We ran r²SCAN on TiNbCrIr (F-43m) and found that its imaginary part of the interband dielectric function at 0.5 eV is 32, its imaginary part of the interband dielectric function at 0.75 eV is 44, its imaginary part of the interband dielectric function at 1 eV is 36, its imaginary part of the interband dielectric function at 1.25 eV is 43, its imaginary part of the interband dielectric function at 1.5 eV is 53 and its imaginary part of the interband dielectric function at 2 eV is 41.

We ran r²SCAN+rVV10 on TlCaPuBr<sub>6</sub> (#163) and found that its electron effective mass in the ab plane is 47 m_e.

We ran r²SCAN+rVV10 on Na<sub>2</sub>WS<sub>4</sub> (#121) and found that its energy separation ΔE to the next valence band is 0.00 eV.

When PbGeS<sub>3</sub> (#14) is calculated with r²SCAN+rVV10 shifted to the HSE06 gap, the direct absorption onset at α = 1 μm⁻¹ is 3.00 eV, the computed onset energy in excess of the band gap E<sub>g</sub> is 0.30 eV, the direct absorption onset at α = 10 μm⁻¹ is 3.48 eV, the α<sub>dir</sub>(589 nm) is 0.00 per μm and the ideal solar cell efficiency for a 0.5 μm thick absorber with direct absorption only is 4.5 %.

We ran HSE06 on CsTlPdF<sub>6</sub> (#74) and found that its computed energy gap is 0.00 eV.

When Mn<sub>3</sub>Ni<sub>2</sub>Si (#227) is calculated with r²SCAN, the plasma energy ħω_p is 1.78 eV, the rms Fermi velocity ⟨v_F²⟩^(1/2) is 1.69 ×10⁵ m/s, the figure of merit ρ<sub>0λ</sub> is 29.4 ×10⁻¹⁶ Ω m² and the degree of transport spin polarisation is 7 %.

When BiNi<sub>2</sub>ScO<sub>6</sub> (#146) is calculated with HSE06, the maximum magnitude of the atomic-sphere moment μ(Ni) is 1.70 Bohr magnetons.

When Rb<sub>2</sub>NdErTe<sub>4</sub> (#10) is calculated with HSE06 (remark: 4f levels left out), the computed minimum direct band gap is 1.89 eV.

When MgNi<sub>2</sub>Pd<sub>8</sub> (#2) is calculated with r²SCAN, the mean atoms-in-molecules (AIM) charge on Mg is 1.61 e, the mean atoms-in-molecules (AIM) charge on Ni is 0.36 e and the mean atoms-in-molecules (AIM) charge on Pd is -0.29 e.

We ran r²SCAN on Sc<sub>3</sub>IrIn<sub>3</sub>Si<sub>2</sub> (#189) and found that its volume is 19.5 Å³ per atom.

When Mg<sub>4</sub>Pd<sub>5</sub>Ag (#123) is calculated with r²SCAN, the maximum ρλ over the transport axes is 19.9 ×10⁻¹⁶ Ω m².

We ran r²SCAN+rVV10 on Cl₆LiRhTl₂ (P3̄m1) and found that its shear modulus μ is 7.2 GPa, its Young's modulus is 19.5 GPa, its Poisson coefficient is 0.35, its mass density is 5.13 g cm⁻³, its bulk modulus is 20.8 GPa and its A^U is 9.8.

We ran r²SCAN+U shifted to the HSE06 gap on MnOF (#12) and found that its index of refraction at 589 nm along a principal axis tilted 7° from a is 1.74, its refractive index n for 589 nm light polarised almost normal to the a–b plane is 2.04 and its refractive index at 589 nm nearly normal to the ac plane is 2.27.

We ran r²SCAN on RbK₃Zn₂Pb₂ (Pm, No. 6) and found that its average QTAIM atomic volume of Rb is 33.4 Å³, its average QTAIM atomic volume of K is 26.8 Å³, its average QTAIM atomic volume of Zn is 34.4 Å³ and its average QTAIM atomic volume of Pb is 58.6 Å³.

We ran r²SCAN on Sr<sub>2</sub>MgAg<sub>16</sub> (#160) and found that its per-atom electron population of the occupied Ag(4d) states is 9.9 and its DOS-weighted average of E − E<sub>F</sub> over occupied Ag 4d states is -4.89 eV.

We ran r²SCAN on K2CrTe3O12 (C2/m) and found that its computed minimum direct band gap is 0.58 eV and its computed fundamental gap including spin–orbit effects is 0.41 eV.

We ran r²SCAN on ScPd<sub>14</sub>In (#123) and found that its nearest-neighbour spacing d(Pd–Pd) is 2.78 angstrom, its nearest-neighbour Pd–In distance is 2.79 angstrom and its nearest-neighbour Sc–Pd distance is 2.79 angstrom.

When MgHg3Se4 (P-43m) is calculated with r²SCAN, the r2SCAN E<sub>g</sub> w/o SOC is 0.33 eV.

When KAu(IO<sub>3</sub>)<sub>4</sub> (#5) is calculated with r²SCAN, the energy separation ΔE to the next valence band is 0.05 eV.

When Sc2RuZn3 (R-3m) is calculated with r²SCAN, the mean atoms-in-molecules (AIM) charge on Sc is 1.49 e, the mean atoms-in-molecules (AIM) charge on Ru is -1.49 e and the mean atoms-in-molecules (AIM) charge on Zn is -0.50 e.

When YCuSe2 (P1) is calculated with r²SCAN, the density of states effective mass for electrons is 0.68 m_e, the effective conduction band density of states (300 K) is 1.4e+19 per cm³, the energy of the next conduction band above the lowest one is 0.57 eV, the hole effective mass is 0.63 m_e, the valence band DOS mass is 0.77 m_e and the effective density of states in the valence band at 300 K is 1.7e+19 per cm³.

When Ag₂CeRb₂S₄ (C2/m) is calculated with HSE06, the computed energy gap is 1.42 eV.

We ran HSE06 on Ba<sub>2</sub>Ru<sub>3</sub>O<sub>9</sub> (#197) and found that its computed energy gap is 0.00 eV.

We ran r²SCAN on ScPd<sub>5</sub>S (#123) and found that its density of states at the Fermi energy is 0.55 per eV per atom.

When La<sub>5</sub>Y<sub>3</sub>Sb<sub>8</sub> (#166) is calculated with r²SCAN+rVV10, the incompressibility is 60 GPa.

When Y2GaSbO7 (Imma) is calculated with r²SCAN shifted to the HSE06 gap, the n(0) is 1.95, the electronic contribution to the dielectric constant is 3.79, the n at 589 nm is 1.98, the optical anisotropy Δn in the long-wavelength limit is 0.028, the birefringence (λ = 589 nm) is 0.030 and the Abbe number (ν<sub>d</sub>) is 43.

When Pu2Pt2Sn (P4/mbm) is calculated with r²SCAN, the heat of formation is -0.98 eV per atom.

We ran r²SCAN on Hf<sub>3</sub>NbRu<sub>4</sub> (#47) and found that its mean atoms-in-molecules (AIM) charge on Hf is 1.57 e, its mean atoms-in-molecules (AIM) charge on Nb is 1.12 e and its mean atoms-in-molecules (AIM) charge on Ru is -1.46 e.

We ran r²SCAN on V<sub>6</sub>IrSb (#200) and found that its intensity reflection coefficient at 450 nm is 64 %, its intensity reflection coefficient at 550 nm is 66 %, its intensity reflection coefficient at 633 nm is 64 % and its intensity reflection coefficient at 650 nm is 65 %.

When lithium rubidium sulfate (#14) is calculated with r²SCAN, the single-crystal elastic constant C11 is 62.0 GPa, the single-crystal elastic constant C12 is 25.0 GPa, the single-crystal elastic constant C13 is 24.6 GPa, the single-crystal elastic constant C22 is 46.2 GPa, the single-crystal elastic constant C23 is 24.1 GPa and the single-crystal elastic constant C33 is 57.2 GPa.

When LaNiAuAl<sub>2</sub> (#129) is calculated with r²SCAN, the nearest-neighbour Ni–Al distance is 2.42 angstrom, the nearest-neighbour Au–Al distance is 2.61 angstrom and the nearest-neighbour La–Ni distance is 3.23 angstrom.

When Pt2TiAl (C2/m) is calculated with r²SCAN, the Pt 5d PDOS at E<sub>F</sub> (states/eV/Pt atom) is 0.21, the Ti 3d PDOS at E<sub>F</sub> (states/eV/Ti atom) is 0.57 and the Al 3p PDOS at E<sub>F</sub> (states/eV/Al atom) is 0.16.